harmonic transition-state theory on optB88-vdW//rev-vdW-DF2 run on reaction (Cp)* → CHCHCHCHCH* on Al-terminated NiAl(100) (remark: the same calculation in rev-vdW-DF2 missed its lab check on barriers) finished: log10 k_fwd (s⁻¹) at 200 °C = -2.5, log10 k_fwd (s⁻¹) at 300 °C = 0.3, log10 k_fwd (s⁻¹) at 400 °C = 2.3, log10(k_−1/s⁻¹), reverse step, T = 300 °C = 0.5
DD-r2SCAN run on rutile TiO2 (P42/mnm), vanadium (V, which isn't a vacancy) on Ti's site, net spin 0 μB at charge +1 and 1 μB at charge 0 (remark: depends on the cell's size; the host also self-traps holes; such values missed their lab check) finished: vertical PL energy, valence band hole captured by the defect at q = 0 = 0.61 eV, E_abs for hole photoemission to the valence band from q = +1 (vertical) = 3.06 eV
ωB97M(2) with measured sublimation enthalpies run on reaction of one gaseous PtF6 with 2 gaseous NH3 to give solid platinum plus one gaseous N2 and 6 gaseous HF (remark: the same calculation in ωB97M-V missed its lab check) finished: ΔrH(298 K) = -9.75 eV
HSE06 hybrid DFT run on HZO (Pc, No. 7), Ti–C defect pair (Ti(Hf)–C(O)), polar orthorhombic phase, Hf and Zr in alternate (001) planes, charge -1, spin 1/2, on the O site with 2 Hf and 1 Zr at a mean 2.11 Å, about C1 symmetry, nucleus: O with 1 Hf at 2.02 Å, 1 Ti at 2.09 Å and 1 Zr at 2.14 Å, 2.67 Å from the atom with the most spin (remark: this charge is never the stable one) finished: p-projected spin magnetization within the atom's PAW sphere = 0.029 electrons